According to PBE0-D3(BJ)//ωB97X-D3(BJ), gaseous In(NMe3)⁻ (triplet, in loosely held pieces, anion of: (trimethylamine)indium) (remark: the singlet is spin-contaminated, so the true gap is probably about twice this) has a singlet–triplet electronic energy gap (ES − ET) of 0.16 eV.